Simulation summary

Q: What does DFT-PBEsol give for cubic inverse perovskite Ca3GeO (biaxial ε∥ = +1%, (001) plane)?
A: The power reflection coefficient at 589 nm is 38.19 %, the n(589 nm) is 3.308, the imaginary refractive index (589 nm) is 1.688, the n(193 nm) is 1.125 and the imaginary refractive index (193 nm) is 1.639.